Computed values

cesium barium scandium bromide (CsBaScBr<sub>6</sub>) (#4) by DFT-r2SCAN => high-frequency dielectric constant ε<sub>∞</sub> (r2SCAN) 3.39
Ac1 O4 Sb1 (#88) by DFT-r2SCAN => cell volume per atom 15.5 Å³ per atom
rubidium tungsten oxide (Rb<sub>2</sub>W<sub>4</sub>O<sub>13</sub>) (#57) by a symmetry test for piezoelectricity => abs(d<sub>33</sub>) 0.0 pC/N, max. k_t² 0.0 %, maximum longitudinal piezoelectric coefficient d<sub>33</sub> 0.0 pC/N, highest longitudinal piezoelectric stress constant 0.00 C/m², maximum e<sub>31</sub>,f 0.00 C/m², maximum piezoelectric voltage constant g<sub>33</sub> 0 mV m/N
YNiBN (P4/nmm) by DFT-r2SCAN => density 6.31 g/cm^3, energy relative to competing phases -16 meV atom⁻¹, E<sub>coh</sub> per atom 6.15 eV per atom, DOS at E<sub>F</sub> 0.33 per eV per atom
titanium rhenium ruthenium antimonide (TiReRuSb) (#129) by r2SCAN+rVV10 => total magnetic moment per atom 0.00 μ_B/atom
La2GeI2 (R-3m) by r2SCAN+rVV10 => total magnetic moment per atom 0.00 μ_B/atom
Zr-Sn compound Zr<sub>3</sub>Sn (#139) by DFT-r2SCAN => calculated energy gap 0.00 eV; vs experiment: Zr3Sn (A15, Pm-3n): band gap 0 eV (a metal, no gap)
As1 Bi1 O4 (#141) by DD-r2SCANH with spin-orbit coupling => calculated energy gap 4.87 eV